| Formula | System | Method | Remark | Log10 of the zero-point-corrected forward rate per second (at 125 °C) | Log10 of the zero-point-corrected forward rate per second (at 400 °C) |
|---|---|---|---|---|---|
| Ge DB backed by three Ge atoms near the Ge(001)/GeO₂ interface | 0.9 Å into the Ge from interface 1, total charge +1, reaction: Ge-H + H on an anion → bare Ge + H2 | r2SCAN + transition-state theory with a kT/h prefactor | one path at one site in one model; a lower spin state wasn't relaxed; not checked against measurements | -1.0 | 4.9 |
| a Si dangling bond (backed by one Ge, one O and one Si) near the interface of HfO2/SiO2 on Si0.75Ge0.25(001) strained to Si | 0.6 Å into the Si0.75Ge0.25 from interface 1, the upper (001) face of Si0.75Ge0.25 against SiO2, total charge +1, reaction: Si-H + H on an anion → bare Si + H2 | HISS + transition-state theory with a kT/h prefactor | one path at one site in one model; the reactants have a lower arrangement; the same calculation in HSE06 missed its lab check | 10.1 | 11.5 |